Ga2STe2 in Cc
functional: r²SCAN
remark: doubtful: two programs disagree under PBEsol
average distance between each Ga atom and its closest neighbour: 2.228 angstrom

Rb3AlGa2Bi3H3 in #146
functional: r²SCAN
remark: doubtful
average distance between each Ga atom and its closest neighbour: 1.632 angstrom